DFT results

| crystal | case | functional | shortest adsorbate-to-substrate H–Mo bond distance [Å] | internal H-H bond length of the adsorbate [Å] |
|---|---|---|---|---|
| H2 adsorbed on CO-precovered Mo(110) with 7.1 CO per nm² | supercell area of 1.12 nm² | rev-vdW-DF2 | 1.93 | 0.85 |